[CoBr$_2$(H$_2$O)$_4$]⁰(aq), octahedral coordination, spin quartet | B3LYP-D4/C-PCM with no outer waters | minimum cobalt-to-bromine bond distance: 2.577 angstrom | longest Co–Br bond length: 2.596 angstrom | shortest Co–OH2 bond length: 2.147 angstrom | longest Co–O(H2O) bond: 2.157 angstrom